First-principles data

Formula  Space group  Case  Theory  Formation energy of H_i⁺ at the VBM [eV]  Formation energy of the defect with the Fermi level at mid-gap, under growth conditions that favour it [eV]
monoclinic Ca2BiI  C2/c, No. 15  interstitial hydrogen atom  the study of a defect (r2SCAN+rVV10, against HSE06's band edges)  0.85  1.23